| Compound | Case | Functional | Remark | Isotropic hyperfine parameter a for zirconium-91 [MHz] |
|---|---|---|---|---|
| baddeleyite (ZrO2) | C–Si defect pair (C_{O}–Si_{Zr}), charge +1, spin 1/2, on the O site with 4 Zr at a mean 2.21 Å, about C1 symmetry, nucleus: Zr with 7 O at 2.02 to 2.31 Å, 3.21 Å from the atom with the most spin | r²SCAN on HSE06 geometries | this charge is never the stable one; the isotropic part is numerically unsure by about 3 MHz; the isotropic part lacks core polarization; in a test radical the isotropic part was over 25% off the all-electron value | -8.94 |